Nb₃B₄ (Immm, #71) | TASK (remark: not checked against measurements) | G/A (ballistic) across (001): 0.617 ×10¹⁵ S/m² | G/A (ballistic) across (100): 0.808 ×10¹⁵ S/m² | G/A (ballistic) across (010): 0.716 ×10¹⁵ S/m² | G/A (ballistic) across (110): 0.726 ×10¹⁵ S/m² | G/A (ballistic) across (101): 0.800 ×10¹⁵ S/m² | G/A (ballistic) across (011): 0.711 ×10¹⁵ S/m²
Ru(EtCp)2 adsorbed on bare MgO(100), intact molecule, surface coverage 0.71 nm^-2 | HSE06-D3//r2SCAN+rVV10 (remark: not checked against measurements) | adsorption energy E_ads (negative = exothermic): -1.25 eV
gaseous SiCl3(OSiH3), name: trichloro(siloxy)silane | G0W0@ωB97X-D3(BJ)//ωB97X-D3(BJ) (remark: not checked against measurements) | electron binding energy of occupied level 9, numbered downward from the highest with degenerate levels taken together: 20.1 eV | electron binding energy of occupied level 10, numbered downward from the highest with degenerate levels taken together: 25.6 eV | electron binding energy of occupied level 11, numbered downward from the highest with degenerate levels taken together: 26.5 eV | electron binding energy of occupied level 12, numbered downward from the highest with degenerate levels taken together: 31.8 eV
the reaction CH2CNHCH* → CH2CNHC* + H* on Ni(111) | r2SCAN+rVV10//rev-vdW-DF2 (remark: the same calculation in rev-vdW-DF2 missed its lab check) | activation energy from the adsorbed reactant: 0.82 eV
Si(001)-(2×1) surface terminated with hydrogen except at the reaction site, band of the umbrella of CH3 bonded to Si (one mode per cell) at the reacting site after the step SiH3CH3(g) → SiH3* + CH3* (at the two atoms of one dimer (bare Si and bare Si)), lateral cell size 2.4 nm² | PBEsol (remark: the product may have lower forms) | harmonic frequency ω: 1197 1/cm
gaseous SiOCl, name: chlorooxosilicon | G0W0@ωB97X-D3(BJ)//ωB97X-D3(BJ) (remark: not checked against measurements) | electron binding energy of occupied level 7, numbered downward from the highest with degenerate levels taken together: 13.8 eV | electron binding energy of occupied level 8, numbered downward from the highest with degenerate levels taken together: 14.2 eV | electron binding energy of occupied level 9, numbered downward from the highest with degenerate levels taken together: 16.6 eV | electron binding energy of occupied level 10, numbered downward from the highest with degenerate levels taken together: 17.2 eV | electron binding energy of occupied level 11, numbered downward from the highest with degenerate levels taken together: 26.5 eV | electron binding energy of occupied level 12, numbered downward from the highest with degenerate levels taken together: 28.9 eV
gas-phase oxidative addition MoHCp(CO)2 + H2 → MoH3Cp(CO)2 | transition-state theory with Eckart tunneling on r2SCAN-D4//ωB97X-D3(BJ) (remark: the same calculation in ωB97M-V missed its lab check on rates; in ωB97M-V at 300 °C it's limited by collisions, so only an upper bound; overstated, as the saddle lies below the reactants; may be far slower at low pressure) | decadic logarithm of the reaction rate constant in cm³ per molecule per second at 100 °C in the high-pressure limit: -8.8 | decadic logarithm of the reaction rate constant in cm³ per molecule per second at 200 °C in the high-pressure limit: -8.8 | decadic logarithm of the reaction rate constant in cm³ per molecule per second at 300 °C in the high-pressure limit: -8.7 | decadic logarithm of the reaction rate constant in cm³ per molecule per second at 400 °C in the high-pressure limit: -8.7
CoH(PF₃)₄* dissociation to CoH(PF₃)₃* and PF₃* on the Si-terminated CoSi₂(111) surface at a precoverage of 4.7 I nm⁻², simulation cell of 1.49 nm² in the surface plane | r2SCAN+rVV10//rev-vdW-DF2 (remark: the same calculation in rev-vdW-DF2 missed its lab check on clean surfaces' barriers; only an estimate, as no saddle converged) | activation energy from the adsorbed reactant: 2.22 eV | transition-state energy relative to the gas-phase reactant: 1.64 eV | transition-state energy relative to that on the clean surface, both referenced to the gas phase: 0.35 eV
substitutional Mn on the Si site at the coherent C54 TiSi₂(001)/O-terminated α-quartz SiO₂(0001) interface, one solute in every 0.59 nm², 1:1 surface cells coincident, 0.1° twist, SiO₂ lattice strained by -2.9% and -3.4%, axes ordered from a (shortest) to c (longest) | RPBE (remark: not checked against measurements; an idealized interface, with no sites tried inside the SiO2) | segregation energy at the most stable site, relative to a substitutional site in bulk TiSi₂ (negative = favorable segregation): -1.45 eV
HZO (Pc, #7), complex of an Al-for-Hf substitution and H at an interstitial site (Al_Hf–Hᵢ), polar orthorhombic phase, Hf and Zr in alternate (001) planes, charge +1, spin 1/2, about C1 symmetry, nucleus: Al with 6 O at 1.86 to 2.14 Å and 1 H at 2.13 Å, part of the defect, 2.14 Å from the atom with the most spin | HSE06 (remark: a lower, rearranged state exists; the isotropic part lacks core polarization) | isotropic component of the aluminum-27 hyperfine interaction: -13.1 MHz | b(²⁷Al) = (A_∥ − A_iso)/2: 0.97 MHz
sp²-bonded a-BN, reaction B-N + H2S → B-SH + H-N of one molecule with one B-N bond, precursor complex for attack at the B of one BN3 unit, on a typical 1.51 Å bond whose leaving N is shared by 3 B at 102° and 125° to it | r2SCAN+rVV10 (remark: the glass is a bond-switching model) | r(B_attacked–N_leaving): 1.51 Å | distance from the molecule-derived S to the attacked B site: 3.63 Å | distance d(S–H) between the molecule's S and the H being transferred: 1.35 Å | N(leaving)–H(transferred) distance: 4.83 Å
antimony-doped R3m InGaZnO₄ with a dopant concentration of 3.1×10²¹ cm⁻³ (25% of the zinc sites), crystal with Ga and Zn in separate layers, neutral periodic doping, lattice not relaxed after doping (undoped r2SCAN), site symmetry 1, without SOC | r²SCAN (remark: not checked against measurements; the host is distorted throughout the cell; another form is close in energy, and other methods may prefer it) | CBM shift upon doping, with host-core alignment: 0.769 eV | unfolded weight at the conduction band edge E_c: 56 % | projection of the CBM state onto Sb: 14 %
bilayer of WSiGeN4 (N-Si-N-W-N-Ge-N from the bottom) on WSi2N4 in AbBcBbA CaAbAaC stacking, stacking notation starts at the bottom, capitals mark anions, common in-plane lattice imposed on the layers | r2SCAN+rVV10 (remark: not checked against measurements) | E_rel vs. AbBcBbA BcCaCcB stacking: 0.03 meV per unit cell | interlayer distance between facing atomic planes: 3.000 Å | electrostatic potential of the top vacuum region relative to the bottom one: -698.0 mV | interlayer shear mode of rigid layers: 15.3 1/cm | rigid-layer breathing mode frequency: 27.2 1/cm | electron transfer from the bottom layer to the top layer: 2.91 ×10¹² cm⁻²
wurtzite gallium(III) nitride, complex of a Ca-for-Ga substitution and a vacancy on the N sublattice (Ca_Ga–V_N), charge +1, spin 1/2, about Cs symmetry, nucleus: Ca with 3 N at 2.21 to 2.25 Å, part of the defect, 3.21 Å from the atom with the most spin | PBEsol on HSE06 geometries | ⁴³Ca quadrupolar coupling constant C_Q: -3.18 MHz | net unpaired spin inside the atomic Voronoi polyhedron: 0.117 electrons
the gas-phase insertion TaBr5 + SiHCl → Ta(SiHBrCl)Br4 | collision theory for hard spheres 5 Å across (remark: not checked against measurements; no saddle was found, and the real rate may be far lower; may be far slower at low pressure) | log10 of the upper-bound bimolecular rate constant in cm³/(molecule·s) at 100 °C (high-pressure limit): -9.5 | log10 of the upper-bound bimolecular rate constant in cm³/(molecule·s) at 200 °C (high-pressure limit): -9.5 | log10 of the upper-bound bimolecular rate constant in cm³/(molecule·s) at 300 °C (high-pressure limit): -9.4 | log10 of the upper-bound bimolecular rate constant in cm³/(molecule·s) at 400 °C (high-pressure limit): -9.4
activated complex in the gas-phase protolytic reaction between W(CH₃)₅(NH₂) and NH₃ that yields W(CH₃)₄(NH₂)₂ and CH₄, on the singlet potential energy surface | ωB97X-D3(BJ) | magnitude of ν_imag: 1449 1/cm | length of the additional W-H bond between the two reactants: 2.05 Å | Mayer bond order of the additional W–H bond between the two reactants: 0.15 | sum of Hirshfeld charges on the atoms of the first reactant: -0.02 e
SiO₂(101) (α-cristobalite, 4.9 single silanols/nm²), band of the Si-Cl stretch of Cl bonded to Si (one mode per cell) at the reacting site after the step O-SiMe3* + SiH2Cl2 → O-SiH2Cl* + SiMe3Cl (earlier: SiMe3(NMe2) binds at O-H and loses NMe2 as HNMe2), lateral cell size 1.6 nm² | rev-vdW-DF2 (remark: the product may have lower forms) | mean bond distance of the stretching bonds: 2.077 Å
In-Zn-O in the amorphous phase (In:Zn at. ratio 1:3), O atom (bonded to 2 In and 2 Zn; 2.59 Å from the defect) at an O vacancy with one H 3.4 Å away (charge -1; as H on metal; the missing O was bonded to 4 Zn; the metals nearest to the vacant site are In at 1.8 Å, Zn at 1.9 Å, Zn at 1.9 Å, Zn at 2.7 Å and Zn at 3.1 Å) | r²SCAN (remark: such values missed their lab check; a learned potential made the glass; it may ionize in a larger cell; metals trap two of the electrons, and in HSE06 such forms are almost never as stable as charge +1; the sign means little, as η is near 1) | C_Q(¹⁷O): -2.78 MHz | asymmetry parameter of the nuclear quadrupole interaction: 0.90
reaction TaCp(CO)4* → Ta(cyclo[CCHCHCHCH])(CO)4* + H* on N-terminated ε-TaN(10-11) | harmonic transition-state theory on RPBE//rev-vdW-DF2 (remark: an adsorbate's ring lies on the surface, and has nearly left its metal; a lower path, on which other bonds change too, may exist) | common logarithm of the rate constant of the back reaction in s⁻¹ per site, at 300 °C and unit coverages: 0.4
the reaction SiH4* → SiH3* + H* on Si-terminated IrSi(011) (axes b < a < c) precovered with 8.9 Cl per nm², 1.57 nm² cell | harmonic transition-state theory on rev-vdW-DF2 (remark: this method missed its lab check on clean surfaces' barriers; any barrier to entering the layer is left out) | base-10 logarithm of the reaction probability per incident gas molecule at 300 °C, if not blocked by the layer: -5.2
4H-silicon carbide, complex of interstitial C and interstitial C (Cᵢ–Cᵢ), spin magnetic moments of 1 and 0 μB in charge states +1 and 0, respectively | r2SCAN + one-dimensional multiphonon theory with HSE06 coupling (remark: from an extrapolated curve; such values missed their lab check badly, and real capture can be far faster) | direct NMP hole capture cross section, 300 K, charge state 0: 8e-16 cm²
In-Zn-O in the amorphous phase (In:Zn at. ratio 2:1), In atom (bonded to 5 O; to 4 O without the defect; 2.83 Å from the defect) at interstitial H (charge -1; as a hydroxyl; nearest metals In at 2.6 Å, In at 2.8 Å, In at 2.8 Å, In at 2.8 Å and In at 3.2 Å) | r²SCAN (remark: not checked against measurements; a learned potential made the glass; it may ionize in a larger cell; metals trap two of the electrons, and in HSE06 such forms are almost never as stable as charge +1; includes a lasting rearrangement of the glass; without the cell's charged background, about 0.2 eV higher per unit of positive charge; with the core hole its sign may differ) | initial-state In 1s core-level binding energy shift relative to the In average in the defect-free film: 0.66 eV | In 1s binding energy shift in the initial-state approximation, relative to the same atom without the defect: 0.09 eV
a free-standing (101) film of 6 cation layers cut from tetragonal (P42/nmc) ZrO2, indexed on a 3.6 × 3.6 × 5.2 Å cell, with 2 H2O taken up on each face, doped with 2 Al for Zr and 1 O vacancy per 45 Å² cell, dopants in the second cation layer | PBEsol on r2SCAN+rVV10 geometries (remark: not checked against measurements; includes a lasting rearrangement of the host; sensitive to the arrangement of H) | change in the vacuum level difference across the slab relative to the undoped slab (surface closer to the dopants minus surface farther away): -0.86 eV
amorphous mixed oxide of indium, gallium and zinc in the atomic proportions 1:3:2, In atom (with a share of the trapped electrons; neighbours O at 2.12, 2.15, 2.21 and 2.23 Å; nearest metal In at 2.74 Å; 3.24 Å from the defect) at interstitial H (charge -1; as a hydroxyl; nearest metals Ga at 2.3 Å, Zn at 2.5 Å, Zn at 3.0 Å, In at 3.2 Å and Zn at 3.4 Å) | HSE06 ΔSCF on r2SCAN geometries (remark: not checked against measurements; a learned potential made the glass; metals trap two of the electrons, and in HSE06 such forms are almost never as stable as charge +1; without the cell's charged background, about 0.2 eV higher per unit of positive charge) | In 3d core-level shift (CLS) from the mean In binding energy in the pristine film: -0.67 eV
pristine Pd(111) surface, reaction SiH4 → SiH3* + H* (dissociative adsorption), 1.05 nm² slab cell | RPBE//r2SCAN+rVV10 (remark: not checked against measurements; its electronic state is in doubt) | E_rxn (product vs. separated reactants): -1.33 eV | reaction energy at the most stable site found, from separated reactants to product: -1.42 eV
oxygen vacancy in amorphous indium–gallium–zinc oxide (In:Ga:Zn atomic ratio 2:1:1), S4 (171-atom structural model) | DD-PBE0 + transition-state theory with r2SCAN prefactors (remark: a learned potential made the glass; not checked against measurements; corrected for the glass's own relaxation) | log10 of the pre-exponential factor of the diffusion coefficient in cm²/s, q = +2, from 100 to 400 °C: -2.2
reaction Sc(Me-amd)Cp2* → Sc(cyclo[CCHCHCHCH])(Me-amd)(Cp)* + H* on Sc/Si-terminated ScSi(010) (axes c < a < b), Me-amd: N,N'-dimethylacetamidinate | RPBE//rev-vdW-DF2 | transition-state energy relative to the gas-phase reactant: 1.01 eV
Hf(HCl)Cp(NH)Cl adsorbed on Hf/N-terminated HfN(100) | rev-vdW-DF2 (remark: some starts fell apart, so it may be short-lived) | shortest adsorbate-to-substrate Hf–N bond distance: 2.10 Å | minimum Hf(ads)-Hf(surf) bond distance: 3.06 Å | shortest adsorbate-to-substrate C–Hf bond distance: 2.38 Å | shortest adsorbate-to-substrate Cl–Hf bond distance: 2.70 Å | shortest adsorbate-to-substrate N–Hf bond distance: 2.12 Å | longest intra-adsorbate Hf-C bond length: 2.35 Å
amorphous In-Ga oxide (In:Ga = 3:1), O atom (bonded to 3 In and 1 Ga; 3.63 Å from the defect) at an O vacancy (charge 0; the missing O was bonded to 2 In and 2 Ga; nearest metals Ga at 1.5 Å, Ga at 1.7 Å, In at 2.5 Å, In at 2.7 Å and In at 3.6 Å) | r²SCAN (remark: not checked against measurements; a learned potential made the glass; with the core hole its sign may differ) | initial-state O 1s core-level binding energy shift relative to the O average in the defect-free film: -0.10 eV | O 1s binding energy shift in the initial-state approximation, relative to the same atom without the defect: -0.03 eV
bilayer of MoSSe (S-Mo-Se from the bottom) on MoSSe (Se-Mo-S from the bottom) with its upper layer shifted 5/12 of the cell's long diagonal from AbA AbA stacking, under a vertical pressure of 2 GPa, sites lettered from the bottom, anions in capitals, AbA BcB is at 1/3 | r2SCAN+rVV10 (remark: not checked against measurements) | ΔH relative to AbA BcB: 15.50 meV per unit cell | interlayer distance between facing atomic planes: 2.915 Å | electrostatic potential of the top vacuum region relative to the bottom one: -63.5 mV
silicon diffusion along the (112̄1)[11̄00] symmetric tilt grain boundary in hexagonal close-packed ruthenium | RPBE (remark: the same calculation in r2SCAN missed its lab check) | activation energy Q for diffusion parallel to [11̄00], incl. any defect formation: 2.87 eV | activation energy Q for diffusion parallel to [112̄6̄], incl. any defect formation: 2.93 eV | activation energy in the easiest direction minus the bulk value: -1.15 eV | activation energy of the triple product sδD_gb minus that of bulk diffusion (easiest direction): -1.86 eV
monoclinic HfO2 (P21/c), Sn on Hf's site next to interstitial O, charge -1, spin 1/2, about C1 symmetry, nucleus: O with 3 Hf at 2.04 to 2.14 Å, 2.5 Å from the atom with the most spin | r2SCAN on HSE06 geometries (remark: this charge is never the stable one) | nuclear quadrupole coupling constant of ¹⁷O: 0.83 MHz | net unpaired spin inside the atomic Voronoi polyhedron: 0.041 electrons